Within GGA-PBEsol, a (11-20) surface slab of SrAu2Ga2Sn (~9 Å thick) is found to have a calculated E_gap of 0.00 eV.
A (11-20)-oriented surface of KMnSbI6 (space group P312, no. 149) (thickness t = 15.1 Å) was studied in GGA-PBEsol, where its calculated E_gap equals 1.64 eV.
A (100)-oriented surface of lanthanum diantimonide (space group P4/nmm, no. 129) (thickness t = 13.6 Å) was studied in r²SCAN, where its calculated E_gap equals 0.00 eV. As measured, bulk LaSb2 (Cmce) has a band gap of 0 eV (a metal, no gap).
Within GGA-PBEsol, Ru4Ir3RhCo2 (space group C2, no. 5) is found to have a calculated E_gap of 0.00 eV.
CaHfIrGa (space group F-43m) was studied in r²SCAN, where its calculated E_gap equals 1.23 eV.
A (110)-oriented surface of Ta3V (space group Fm-3m, no. 225) (thickness t = 4.5 Å) was studied in MVS, where its calculated E_gap equals 0.00 eV.
A (100)-oriented surface of CaCuSn (space group P4/nmm, no. 129) (thickness t = 4.4 Å) was studied in r²SCAN, where its calculated E_gap equals 0.00 eV.
Within HSE06, a (110)-oriented surface of Rb3BAs2 (space group C2/c, no. 15) (thickness t = 6.5 Å) is found to have a calculated E_gap of 1.51 eV.
A (0001) surface slab of La2Pd6P (thickness ≈ 11 Å, indices referred to the ordered cell, Cu substituted for the outermost Pd) was studied in HSE06, where its calculated E_gap equals 0.00 eV.
Within GGA-PBEsol, a (11-20)-oriented surface of AlB2-type BaGa2 (space group P6/mmm, no. 191) (thickness t = 4.4 Å) is found to have a calculated E_gap of 0.00 eV.
Within HISS, Ag3Al (space group P-6m2, no. 187) is found to have a calculated E_gap of 0.00 eV.
A (010)-oriented surface of Ta3Al (space group Cmcm, no. 63) (thickness t = 4.7 Å) was studied in HISS+SOC, where its calculated E_gap equals 0.00 eV. When bulk Ta3Al (phase not stated) is measured, the band gap is 0 eV (metallic, no gap).
A (010)-oriented surface of α-osmium tetraphosphide (thickness t = 9.3 Å) was studied in HSE06, where its calculated E_gap equals 1.00 eV. In the lab, bulk OsP4 (r, CdP4 type, P21/c) shows a band gap of 0.4 eV (powder, 300 to 500 K, thermal gap, twice the resistivity activation energy, resistivity vs temperature).
Within PBEsol+DMFT, Ca3NiIn3Ge2 (space group P-62m, no. 189) is found to have a calculated E_gap of 0.00 eV.
Within WC, CaLaPd4Ga2 (space group P-6m2, no. 187) is found to have a calculated E_gap of 0.00 eV.
A (11-20)-oriented surface of Ba2Pd6AlSb (space group R-3m, no. 166) (thickness t = 13.7 Å) was studied in r²SCAN, where its calculated E_gap equals 0.00 eV.